First-principles data

* Hf5ScAu8 [Amm2]: PBEsol theoretical VBM–CBM gap 0.0 eV
* Hf2SnS4Se2 [Cm], sheet, 1 layer: sX-LDA theoretical VBM–CBM gap 1.1 eV